Simulation summary

Within r2SCAN molecular dynamics, one impact of a neutral 25 eV Ar atom on α-quartz SiO2(0001), geminal silanol density 9.7 nm⁻², loaded with 2.8 nm⁻² HF (along the surface normal, aiming point 0.1 Å from the uppermost Si atom, trajectory missing H 1.6 Å above the top by 1.57 Å and O 1.6 Å above the top by 1.78 Å, 0 K slab) (remark: the total energy wasn't well conserved; one trajectory, not a mean) is found to have a residual kinetic energy of the retained atoms when the run ends at 578 fs of 3.29 eV, a ΔE_pot(t_end = 578 fs) of 4.73 eV and an energy dissipated by the damping representing the surrounding solid by the end of the 578 fs run of 17.39 eV.

Within r2SCAN ΔSCF on r2SCAN+rVV10 geometries, a surface Al atom (bonded to 3 N, and to N of the adsorbate; 1.6 Å below the adsorbate-free surface's top heavy atom; one of 2 alike) beside intact adsorbed Hf(NMe2)4 on partially F-terminated AlN(0001) (three F to every four top Al atoms) (areal coverage of 1.00 per square nanometer) (remark: its lab check passed, but had no case like this; the slab has an unscreened polarization field; partly dissociated, with a bond stretched by over 18%; the slab's own field lowers the top's lines by roughly 0.55 eV against the substrate's; a bond of the surface opens) is found to have a ΔBE(Al 2p3/2) vs. the substrate peak of 0.05 eV and an initial-state contribution to the substrate-referenced aluminum 2p3/2 binding-energy shift of 0.05 eV.

Within r2SCAN meta-GGA, an O atom (bonded to 4 Zn; 2.86 Å from the defect) at interstitial H (charge -1; as H on metal; nearest metals Zn at 1.6 Å, Zn at 1.7 Å, Zn at 2.8 Å, Zn at 3.1 Å and Zn at 3.2 Å) in amorphous gallium zinc oxide with an atomic Ga:Zn ratio of 1:5 (remark: such values missed their lab check; a learned potential made the glass; usually not the lowest form at this charge; includes a lasting rearrangement of the glass) is found to have an electric quadrupole coupling constant C_Q of the O-17 nucleus of -1.59 MHz and an asymmetry parameter η of the electric field gradient tensor of 0.84.

a lone Co adatom at a square-microfaceted A step on Rh(111) was studied in transition-state theory on r2SCAN+rVV10 with PBEsol's prefactor (remark: this method missed its lab check on barriers; the slab's magnetism may be an artefact), where its jump rate per path over the step edge to the lower terrace at 25 °C equals 47000 s⁻¹, its jump rate per path over the step edge to the lower terrace at 100 °C equals 1.7e+06 s⁻¹, its jump rate per path over the step edge to the lower terrace at 250 °C equals 1.1e+08 s⁻¹ and its jump rate per path over the step edge to the lower terrace at 400 °C equals 1e+09 s⁻¹.

a Zn vacancy with added H near the interface of amorphous Al2O3 on ZnO(11-20) (2.3 Å into the ZnO from interface 1) was studied in HSE06 hybrid DFT (remark: one site in one model), where its total spin magnetisation in charge state 0 equals 1 μB, its shortest bond length of the H atom, to O, charge state 0 equals 0.971 Å, its Q(H) from IAO analysis, charge state 0 equals 0.40 e and its highest Hirshfeld atomic spin density, on O, q = 0 equals 0.57 μB.

Within CCSD(T) with measured sublimation enthalpies and rev-vdW-DF2's formation energy of the solid, the reaction Ru(dmbd)(CO)3(g) + 6 AlH3(N(CH3)3)(g) → RuAl6(s) + 6 N(CH3)3(g) + 2 CH3CHCH2(g) + 3 CO(g) + 8 H2(g) (dmbd: 2,3-dimethylbutadiene) is found to have a 298 K reaction enthalpy of 0.25 eV.

the aqueous conversion of [Zr(C6H4NO2)(OH)3(H2O)] (distorted octahedral, singlet, ligand bound by 1 carboxyl O and 1 ring N) to [Zr(C6H4NO2)(OH)3(H2O)2] (octahedral, singlet, ligand bound by 1 carboxyl O) (balanced by liquid water; ligand, in any protonation state: picolinate) was studied in LC-ωPBE-D3(BJ)/SMD//B3LYP-D4 with no outer waters (remark: not checked against measurements), where its standard free energy change ΔG° at 25 °C equals 33.0 kJ/mol.

Within LAK on r2SCAN geometries, a Ga atom (bonded to 4 O; 3.30 Å from the defect) at interstitial H (charge -1; as a hydroxyl; nearest metals Zn at 2.4 Å, Zn at 2.4 Å, Zn at 2.7 Å, Zn at 2.9 Å and Ga at 3.3 Å) in amorphous gallium zinc oxide with an atomic Ga:Zn ratio of 1:2 (remark: such values missed their lab check; a learned potential made the glass; metals trap two of the electrons, and in HSE06 such forms are almost never as stable as charge +1; includes a lasting rearrangement of the glass; the sign means little, as η is near 1) is found to have a ⁷¹Ga NMR quadrupolar coupling parameter C_Q of -6.5 MHz.